DFT results

According to DFT-PBE, MoRu(11-20) surface (space group P-6m2) (8.2 Å film) (remark: doubtful: it includes the strain energy of another functional's geometry) has a surface energy of 2.59 J/m².
According to RPBE, TiPtSi2 (space group Pmn21) (remark: doubtful: it includes the strain energy of another functional's geometry) has an energy of formation of -0.52 eV per atom.